DFT results

Compound; System; Functional; Remark; Result
(101)-oriented α-cristobalite SiO2 with a single-silanol surface concentration of 4.9 × 10¹⁴ cm⁻²; "C atom (in C5H5FeO3; bonded to H, O and 2 C; one of 2 alike) of the adsorbed product of the step O-Fe(C5H5)* + O3 → O-Fe(C5H5O3)* (earlier: FeCp2 binds at O-H and loses Cp as CpH), surface coverage 0.61 nm⁻²"; PBEsol ΔSCF on r2SCAN+rVV10 geometries; "not checked against measurements; the product may have lower forms; less sure, as electrons probably drifted into a level that the hole pulls down"; core-level C 1s binding-energy shift (relative to C bonded to H, 2 C and Fe in gaseous FeCp2) 1.86 eV
chlorinated alpha-Al2O3 (0001) with 5.1 terminal Cl per nm² plus 5.1 bridging OH per nm²; "C atom (in C2H5Zn; bonded to 2 H, C and Zn) of the adsorbed product of the step O-H* + ZnEt2 → O-ZnEt* + C2H6, surface coverage 0.73 nm⁻²"; r2SCAN ΔSCF on r2SCAN+rVV10 geometries; "not checked against measurements; the product may have lower forms"; "C 1s binding energy shift referenced to C bonded to 2 H, C and Zn in gaseous diethylzinc 0.13 eV; initial-state C 1s CLS relative to C bonded to 2 H, C and Zn in gas-phase DEZn 1.37 eV; final-state (screening) part of the C 1s shift (relative to C bonded to 2 H, C and Zn in gaseous ZnEt2) -1.24 eV"
hydroxylated monoclinic HfO2(001), with 7.6 bridging OH per nm²; C atom (bonded to H and 2 O) of intact adsorbed HCOOH, coverage 0.95 per nm²; r2SCAN ΔSCF on r2SCAN+rVV10 geometries; "not checked against measurements; at best metastable, as a reacted form is lower; less sure, as electrons probably drifted into a level that the hole pulls down"; "ΔBE(C 1s) vs. C bonded to H and 2 O in HCOOH(g) -1.11 eV; final-state (screening) contribution to the C 1s binding-energy shift relative to C bonded to H and 2 O in gaseous HCOOH -1.99 eV"
4H-SiC(1-100) with an overlayer of SiO2; "C atom (bonded to 1 H at 1.10 Å and 3 Si at 1.86 to 1.87 Å; bonded to the added H; 1.1 Å into the 4H-SiC from the interface) at interstitial H (charge 0; spin moment 1 μB; 0.1 Å into the 4H-SiC from the interface) in a stack"; HSE06 ΔSCF; "atoms' shifts narrowly missed their lab check; one small model of the interface; the mean of any spin-split line"; shift in the carbon 1s core-electron binding energy from its mean inside the pristine 4H-SiC 0.08 eV
bare monoclinic-phase ZrO2 (-111) substrate; "C atom (in C3H9Si; bonded to 3 H and Si; one of 3 alike) of the adsorbed product of the step SiMe3(NMe2) → SiMe3* + NMe2*, surface coverage 0.75 nm⁻²"; HSE06 ΔSCF on r2SCAN+rVV10 geometries; "not checked against measurements; the product may have lower forms"; C 1s core-level shift relative to C bonded to 3 H and one Si in gas-phase SiMe3(NMe2) -0.27 eV